Calculated properties

| crystal | space group | case | method | remark | result |
|---|---|---|---|---|---|
| the gas-phase dissociative ionization e⁻ + IrCp(CO) → IrCp⁺ + CO + 2 e⁻ | - | - | r²SCAN-D4//ωB97X-D3(BJ) | not checked against measurements; a ground state's spin is unsure | thermodynamic threshold (T = 0 K) 9.91 eV |
| amorphous indium zinc oxide with an atomic In:Zn ratio of 1:3 | - | Zn atom (bonded to 4 O; to 5 O without the defect; 3.30 Å from the defect) at interstitial H (charge -1; as a hydroxyl; nearest metals Zn at 2.4 Å, Zn at 2.5 Å, Zn at 2.6 Å, Zn at 2.6 Å and Zn at 2.7 Å) | r2SCAN | not checked against measurements; a learned potential made the glass; it may ionize in a larger cell; metals trap two of the electrons, and in HSE06 such forms are almost never as stable as charge +1; without the cell's charged background, about 0.2 eV higher per unit of positive charge; with the core hole its sign may differ | initial-state Zn 1s binding energy relative to the average for zinc in the defect-free film 0.26 eV; initial-state chemical shift of the Zn 1s XPS binding energy from the same atom's defect-free value -0.07 eV |
| cubic Ta (tantalum) | Im-3m | v_Ta-mediated Cu_Ta diffusion, path: the lowest for long-range travel | PBEsol | this method missed its lab check | pressure derivative of the migration barrier, dE_m/dP 2.3 Å3; biaxial strain sensitivity of the activation energy for migration, (110) plane, tension positive -28 meV/%; strain coefficient of the migration energy under uniaxial tension along [100] -8 meV/% |
| bare Pt(111) surface | - | reaction [C2H3O2]* + MoCl5 → Cl* + [C2H3O2]MoCl4* at a full inhibitor layer of acetic acid (bound by AcOH → C2H3O2* + ½ H2; 7.2 per nm²), less one molecule per cell,, 1.67 nm² slab cell, gas phase at 10 Pa | transition-state theory on r²SCAN+rVV10 | not checked against measurements; each molecule is taken to wait as the bound ion; the adsorbed precursor is ionized, so this holds only at about one per cell; with estimated vibrations | Arrhenius parameter E_a for the rate constant from the adsorbed state at 400 °C 1.16 eV; log10 A (s⁻¹), reaction from the adsorbed state, 400 °C 11.9; decadic logarithm of the rate coefficient in s⁻¹ for reaction out of the adsorbed state at 400 °C 3.2; log10 of the forward turnover frequency in s⁻¹ at 400 °C, neglecting the reverse reaction 1.6 |
| Si (silicon) | - | nearest-neighbor Pt_Si–O_i pair, charge -1, spin 1/2, about Cs symmetry, nucleus: Si with 1 Pt at 2.29 Å and 3 Si at 2.32 to 2.40 Å, 2.29 Å from the atom with the most spin | PBEsol on HSE06 geometries | not a gapped ground state in this method; sensitive to the k-mesh | spin density integrated over the atom's Voronoi cell 0.019 electrons |
| amorphous HfO2 with 6.7 OH per nm² | - | reaction C6H15OSi* + H* → C6H16OSi at a full inhibitor layer of butyl(dimethylamino)dimethylsilane (bound by SiMe2(nBu)(NMe2) + H* → SiC6H15* + C2H7N; 2.5 per nm²), 1.19 nm² cell | ωB97M-V//r²SCAN+rVV10 | r2SCAN+rVV10 missed its lab check on layers' densities and losses; crowded by its periodic images; one patch of a glass that a learned potential made | energy barrier to reaction 0.52 eV |
| AuCu3-type Ga3Lu | - | - | r²SCAN + Boltzmann transport | this method missed its lab check | ρ_ph(295 K) 12.6 uOhm cm; ρ_ph(373 K) 15.8 uOhm cm; ρ_ph(673 K) 27.9 uOhm cm |
| SiF4 on the bare CoSi2(111) surface, terminated by a complete Si-Co-Si trilayer | - | molecular adsorption, coverage 0.91 nm⁻² | r²SCAN+rVV10 in VASP | not checked against measurements; at best metastable, as a reacted form is lower in r2SCAN+rVV10 | adsorption energy, defined as E(adsorbate/surface) − E(surface) − E(free adsorbate) -0.26 eV |
| disordered RuO2 adlayer on Ru(0001) with surface OH coverage of 3.8 per nm² (model of native RuOx on Ru) | - | MoCl5 adsorbed on a full inhibitor layer of (dimethylamino)trimethylsilane (bound by SiMe3(NMe2) + H* → SiC3H9* + C2H7N; 2.5 per nm²), less one molecule per cell,, 1.57 nm² surface unit cell | transition-state theory on rev-vdW-DF2//r²SCAN+rVV10 | not checked against measurements; its electronic state is in doubt; one patch of a glass that a learned potential made; with estimated vibrations | Arrhenius activation energy of molecular desorption at 400 °C 1.48 eV; base-10 logarithm of the rate constant for desorption of the intact molecule in s⁻¹ at 250 °C 4.7; base-10 logarithm of the rate constant for desorption of the intact molecule in s⁻¹ at 400 °C 7.9; base-10 logarithm of the rate constant for desorption of the intact molecule in s⁻¹ at 550 °C 9.9 |
| bare Cu(111) surface | - | reaction RuO4 → RuO3* + O* at a full inhibitor layer of ethanol (bound by EtOH → C2H5O* + ½ H2; 4.7 per nm²), 1.48 nm² slab cell, gas phase at 10 Pa | transition-state theory on rev-vdW-DF2//r²SCAN+rVV10 | not checked against measurements; from a constrained structure, not a true saddle; the inhibitors move aside, over an unknown barrier; the product can fall back, so it assumes a further step that takes 1 s; with estimated vibrations | log10 of the site-normalized net reaction rate in s⁻¹ at 150 °C, with competing channels neglected -2.7; log10 of the site-normalized net reaction rate in s⁻¹ at 250 °C, with competing channels neglected -2.0; log10 of the site-normalized net reaction rate in s⁻¹ at 350 °C, with competing channels neglected -1.6 |
| removal of NH2 from gaseous InCl(NH2)2 to leave InCl(NH2) | - | - | PBE0-D3(BJ)//ωB97X-D3(BJ) | not checked against measurements | D_0 2.85 eV |
| dicobalt hexacarbonyl tert-butylacetylene adsorbed on fluorinated α-Al2O3(0001), with 15.3 bridging F per nm² | - | coverage 0.73 per nm², intact | RPBE-D3//r²SCAN+rVV10 | not checked against measurements | adsorption energy, defined as E(adsorbate/surface) − E(surface) − E(free adsorbate) -0.71 eV |